First-principles data

Formula; Case; Functional; Remark; A_iso(⁶⁹Ga) [MHz]; b(⁶⁹Ga) (axial hf term, A∥ = a + 2b) [MHz]
wurtzite GaN; Rh atom occupying a Ga lattice site, charge +1, spin 1/2, about C1 symmetry, nucleus: Ga with 4 N at 1.93 to 1.98 Å, 3.25 Å from the atom with the most spin; PBEsol on HSE06 geometries; the isotropic part lacks core polarization; 41.0; 3.27